compound  system  functional  remark  result
wurtzite GaN  substitutional Si impurity at the Ga site paired with a Ga vacancy, in its lowest form at each charge  hybrid DFT (HSE06)  not checked against measurements  (-1/-2) charge transition level above the VBM at -1.5% hydrostatic volume change 1.933 eV; (-1/-2) charge transition level above the VBM at +1.5% hydrostatic volume change 1.912 eV; ε(-1/-2) − E_VBM at -2% biaxial (001) strain 1.923 eV; ε(-1/-2) − E_VBM at +2% biaxial (001) strain 1.780 eV; CTL (-1/-2) from the valence band edge at -1% strain, [100] uniaxial loading, most favourable orientation 1.901 eV; CTL (-1/-2) from the valence band edge at +1% strain, [100] uniaxial loading, most favourable orientation 1.886 eV
amorphous SnO₂ network  reaction Sn-O + HBr → Sn-Br + H-O of one molecule with one Sn-O bond, at one 1.93 Å bond picked for a low transition state, with the attacked Sn bonded to 5 O, and the leaving O to 2 Sn at an angle of 128° to the bond  PBE0-D3(BJ) on r2SCAN+rVV10 geometries  the same calculation in r2SCAN+rVV10 missed its lab check on reaction energies; a learned potential made the glass; the search is unsure in glasses with a metal; the molecule falls apart with no barrier; the attacked bond doesn't fully break  reaction energy relative to the gas-phase molecule and the pristine glass (negative = exothermic) -0.02 eV
an N dangling bond (backed by two Si) near the interface of SiO2 on Si3N4  6.6 Å into the amorphous Si3N4 from interface 2, total charge 0, reaction: N-H → bare N + H on a nearby anion  r2SCAN + transition-state theory with a kT/h prefactor  one path at one site in one model; not checked against measurements  log10(kf/s⁻¹) with zero-point energy correction at 125 °C -5.8; log10(kf/s⁻¹) with zero-point energy correction at 400 °C 2.1
a-InGaZnO₄ model prepared by cooling at 3 K/ps  O atom (bonded to 1 In and 2 Ga; 2.75 Å from the defect) at interstitial H (charge -1; as a hydroxyl; nearest metals Ga at 2.3 Å, Zn at 2.4 Å, Zn at 2.5 Å, Zn at 2.6 Å and In at 2.6 Å)  LAK on r2SCAN geometries  such values missed their lab check; a learned potential made the glass; it may ionize in a larger cell; metals trap two of the electrons, and in HSE06 such forms are almost never as stable as charge +1  ¹⁷O QCC (C_Q) 4.90 MHz